Q: What does Boltzmann transport in two models of scattering (r2SCAN's bands fitted to HSE06's, with spin-orbit coupling) give for Bi1 Pb1 Sb1 Te1 in R3m, No. 160 (temperature: 300, bands: hse06, doping: 19)?
A: The two-signed Seebeck coefficient at room temperature is 29 uV/K.

Q: What does r²SCAN give for the (110) surface plane of copper silicide (Cu10Si3) in P-43m, No. 215?
A: The surface formation energy is 1.3 J/m2.